First-principles data

Rb3Ho3HfS8 [R-3m] by r²SCAN+rVV10 (remark: 4f levels left out) -> calculated Eg 2.26 eV
LaSb₃Se₆ [P2₁/m] by HSE06 -> calculated Eg 1.18 eV
Mg₃BeAl₈O₁₆ [P6₃mc] by HSE06 -> calculated Eg 7.35 eV
TlCoNpS₃ [Cmcm] by HSE06 (remark: HSE06's gap comes out well under the semilocal one, so its electrons may have settled in another state) -> calculated Eg 0.00 eV